Computed values

Q: What does r2SCAN+rVV10 with HSE06 band edges give for I-4 Zr3Te(100) on Pm-3m SrZrO3(100) (remark: this method failed a lab check: a barrier's change between two metals on one substrate)?
A: The electron barrier is 0.79 eV and the hole barrier is 4.06 eV.

Q: What does dielectric-dependent PBE0 give for amorphous Al₂Be₂O₅ deposited on GaN (remark: a learned potential made the glass)?
A: The computed insulator gap is 7.666 eV.

Task: estimate the HSE06 result for Mg impurity on the Ga site at the Pt(311)/GaN(10-10) interface (impurity sheet density 2.02×10¹⁴ cm⁻²) (remark: an idealized interface; the same calculation in r2SCAN failed its lab check on Si and Ge).
Answer: shift of the electron barrier (doped less clean) 0.39 eV

Task: estimate the r2SCAN+rVV10 result for P-3m1 Sb₂Te (0001) on top of Fm-3m CeO₂ (111) (remark: this method failed a lab check: work of separation).
Answer: work of separation 0.33 J/m²

Q: What does r2SCAN+rVV10 give for P-62m Pd₂Si (11-21) on top of Fm-3m Pd (111)?
A: The work of separation is 3.87 J/m², the shortest distance across is 2.30 Å and the contact potential is -0.24 eV.

Q: What does dielectric-dependent PBE0 give for amorphous La₀.₆Al₀.₄O₁.₅ deposited on single-layer MoS₂ (remark: a learned potential made the glass; this method failed its lab check)?
A: The computed insulator gap is 5.968 eV.

Q: What does r2SCAN with HSE06 band edges give for amorphous HfO₂ covered by crystalline WC, interfacial oxygen 7 nm⁻² (remark: a learned potential made the glass; doubtful)?
A: The hole barrier is 3.604 eV.

Task: estimate the a dielectric-dependent hybrid with spin–orbit coupling result for the β-Ga₂O₃–β-Al₀.₂₅In₀.₂₅Ga₁.₅O₃ heterointerface (substrate: β-Ga₂O₃(001)) (remark: this method failed a lab check: barrier for holes).
Answer: hole barrier from the first layer into the second -0.007 eV

Q: What does r2SCAN+rVV10 give for F-43m CuI (110) on top of F-43m CdS (110)?
A: The work of separation is 0.85 J/m², the shortest distance across is 2.21 Å and the interface dipole is -0.10 eV.

Task: estimate the r2SCAN+rVV10 with HSE06 band edges result for the Cm ScAl₃N₄ (010) [wurtzite (11-20)]/I4₁/amd BaCu₂O₂ (100) heterojunction.
Answer: valence offset (film less substrate) -0.28 eV and conduction offset (film less substrate) 2.18 eV

Task: estimate the r²SCAN result for the interface between LaRh₃ and AlN (10-10).
Answer: interface energy 1.52 J/m²

Q: What does r²SCAN give for NbIr3 on 3C-SiC(110)?
A: The interface energy is 1.99 J/m².

Task: estimate the dielectric-dependent PBE0 result for amorphous AlO₀.₃₃N₀.₇₈ deposited on InAs (remark: a learned potential made the glass; this method failed its lab check).
Answer: computed insulator gap 4.364 eV

Q: What does r2SCAN+rVV10 give for Pmc2₁ InGaN₂ (010) [wurtzite (10-10)] on top of P4₂/mnm TiO₂ (100)?
A: The work of separation is 1.41 J/m², the shortest distance across is 1.85 Å and the interface dipole is -0.37 eV.

Q: What does r2SCAN+rVV10 give for Pt₃Sn (111) bonded to CaSnO₃ (001) (remark: this method failed a lab check: a work of adhesion's change between two substrates)?
A: The work of separation is 1.37 J/m², the work of adhesion (at most twice the metal's surface energy) is 1.37 J/m² and the contact angle is 102 degrees.

Task: estimate the r2SCAN with HSE06 band edges result for the interface between Nb₃Pb and AlN (000-1) (remark: this method failed its lab check).
Answer: electron barrier 1.89 eV and hole barrier 3.72 eV